Calculated properties

1. unsupported (-111) nanosheet comprising 6 cationic layers of m-HfO2 (P21/c), bare, doped with 1 La for Hf and 1 interstitial H per 44 Å² cell, dopants in the second cation layer: r2SCAN+rVV10 (remark: not checked against measurements; the k-mesh can miss a band edge) E_vac − E_VBM at the surface closest to the dopants 7.06 eV, IP (far surface) 6.40 eV, EA (surface nearest the dopants) 3.29 eV, electron affinity χ on the far side of the film 2.63 eV, theoretical band gap Eg (counting any surface states) 3.77 eV
2. (101) surface of α-cristobalite SiO2 with 4.9 Q³ silanols/nm², band of the C-C stretch of CH bonded to two C (mixed with the skeletal bend at CH bonded to two C; bend of CH bonded to two C; the 4th highest in wavenumber of 4 such; one mode per cell) at the reacting site after the step O-H* + SiPh(OMe)3 → O-SiPh(OMe)2* + MeOH, 1.6 nm² cell: r2SCAN+rVV10 (remark: not checked against measurements; the product may have lower forms) out-of-plane IR intensity per cell 0.5 km/mol
3. elementary step Si2H6_ad → 2 SiH3_ad on Rh(111) with a Cl precoverage of 6.0 × 10¹⁴ atoms/cm², 1.01 nm² cell: harmonic transition-state theory on r2SCAN+rVV10//rev-vdW-DF2 (remark: the same calculation in rev-vdW-DF2 missed its lab check on clean surfaces' barriers; the path may rise further; only an estimate, as no saddle converged; the slab's lower magnetic state isn't used; further bonds break past the saddle) log10 of the reactive uptake coefficient at 300 °C, excluding site blocking by the layer -0.4
4. a Si dangling bond (backed by three N) near the interface of Si3N4 on the polar faces of GaN, 5.1 Å into the amorphous Si3N4 from interface 2, the N face, (000-1), of GaN against Si3N4: HSE06 (remark: one site in one model; shallow levels aren't counted) equilibrium charge state with EF = E_VBM of GaN 1 e, stable charge state for the Fermi level at the GaN conduction band minimum -1 e